GGA-PBEsol run on InMg2KSe2S2 (Fmm2) finished: E_form = -1.04 eV/atom
rev-vdW-DF2 run on Sb2S2Se (R3m) finished: E_form = -0.32 eV/atom